When As₃Ge₂P [Pmm2] is calculated with HSE06, the calculated band gap E_g is 1.6 eV.
When OsPt₂ [P3̄m1] is calculated with optB86b-vdW, the calculated band gap E_g is 0.0 eV.
We ran r2SCAN on AuLaO₂ [P2/c] and found that its B_0 is 107 GPa.
We ran r2SCAN on Mg₂O₃Zn [P3̄m1] and found that its B_0 is 175 GPa.
We ran r2SCAN on Au₅Si₃ [Pnc2] and found that its current spin polarization (I_maj − I_min)/(I_maj + I_min) is 0.00 %, its smallest unscreened plasma frequency for any polarisation direction is 3.43 eV, its intraband plasma frequency maximised over crystal directions is 4.20 eV, its ρ × λ is 21.7 10⁻¹⁶ Ω m², its minimum ρλ over the transport axes is 18.7 10⁻¹⁶ Ω m² and its ρ_0λ along the worst transport axis is 27.6 10⁻¹⁶ Ω m².
We ran r2SCAN on IrRe₈W [Amm2] and found that its R(58.4 nm) from TDDFT is 47.0 %, its R(30.4 nm) from TDDFT is 0.33 %, its TDDFT absorption depth at 58.4 nm is 4.1 nm and its TDDFT absorption depth at 30.4 nm is 28.4 nm.
When SrCrF4 [I4/mcm] is calculated with r2SCAN+U, the G is 30 GPa and the E-modulus is 79 GPa.
We ran G0W0 from r2SCAN (with r2SCAN's spin-orbit coupling added) on Ba2Ge4Te3Se7 [Cc] and found that its calculated lowest direct energy gap at the G0W0 level including spin–orbit interaction is 1.87 eV and its calculated ΔE_g (direct minus fundamental, SOC-corrected G0W0) is 0.00 eV.
When CuGe2O5 [Pmma] is calculated with HSE06, the largest atom-resolved magnetic moment is 0.77 μ_B, the volume magnetization μ_0M is 0.00 T and the E(lowest non-FM order) − E(FM) is -11 meV per magnetic atom.
When Hf₁₅Li₄MgN₂₀ [P4/m] is calculated with r2SCAN, from the optical spectrum, the Drude plasma energy ħω_p is 5.08 eV.
We ran r2SCAN+rVV10 on O₄TiW [P2₁/c] and found that its B_0 is 212 GPa.
We ran r2SCAN on Li2CuSi [F-43m] and found that its mean atomic volume is 12 Å³/atom.